dissociative (e,2e) reaction of gas-phase SnCl3I leading to neutral SnCl3 and the I⁺ ion | CCSD(T)//ωB97X-D3(BJ) (remark: not checked against measurements) | thermochemical threshold at 0 K: 12.69 eV
H-terminated Si(100)-(2×1) (one H per dimer atom), etch step (*Si)2(*SiH)SiF + HF(g) + H2O(g) → (*Si)2SiF2 + *SiH2 + H2O(g) (HF breaking the Si-Si dimer bond, with H2O as the proton's relay; doped with As; As in place of a subsurface Si, two bonds from the site), computational cell spanning 1.18 nm² in the surface plane | RPBE//r2SCAN+rVV10 (remark: not checked against measurements; a state is metallic, and so sensitive to the k-mesh; for very heavy doping, and the dopant's effect is uncertain by about 0.1 eV) | relative energy of the separated products (separated reactants = 0): -0.86 eV | energy change on forming the adsorbed products from the separated reactants: -0.81 eV | desorption energy of the gas-phase product: -0.04 eV
free-standing (110) slab of tetragonal (P42/nmc) HfO2 with 6 cation layers, indexing cell: 3.6 × 3.6 × 5.2 Å, surface substitution: 3 O by 2 N, substitutions per face: 1 per 26 Å² cell | one-shot HSE06 on r2SCAN+rVV10 orbitals and geometries (remark: not checked against measurements; it may have no barrier to the lower form; only metastable; the k-mesh can miss a band edge) | electron affinity (EA) based on the bulk conduction band edge, averaged over the top and bottom surfaces: 2.87 eV
amorphous multicomponent oxide with In, Ga and Zn cations in a mole ratio of 4:2:3, In atom (bonded to 5 O and 1 H; to 5 O without the defect; 2.12 Å from the defect) at interstitial H (charge -1; as H on metal; nearest metals In at 1.9 Å, In at 2.1 Å, In at 3.0 Å, Zn at 3.3 Å and Ga at 3.6 Å) | r²SCAN (remark: not checked against measurements; a learned potential made the glass; usually not the lowest form at this charge; without the cell's charged background, about 0.2 eV higher per unit of positive charge; with the core hole its sign may differ) | In 1s binding energy shift in the initial-state approximation, relative to the In mean in the pristine film: -0.43 eV | change in the atom's initial-state In 1s binding energy on introducing the defect: -0.11 eV